DFT results

| Crystal | Space group | Functional | Remark | Result |
|---|---|---|---|---|
| R-3m Y2C(10-14) on P63mc InN(10-10), fit 3 | - | r²SCAN+rVV10 | this method failed a lab check: work of separation | work per unit area to separate the interface into two free surfaces 2.27 J/m^2 |
| cubic Ti3AlC(100)/cubic MgO(100) interface | - | r²SCAN+rVV10 | - | shortest distance across the interface 2.19 angstrom; interfacial dipole energy 2.55 eV |
| tetragonal MoSi2(001)/orthorhombic CaSO4(010) interface, lattice match 4 | - | r²SCAN+rVV10 | this method failed a lab check: work of separation | work per unit area to separate the interface into two free surfaces 0.283 J/m^2 |
| Hf2NiAl3 | R-3m | r2SCAN | - | magnetic moment 0.00 μB per atom |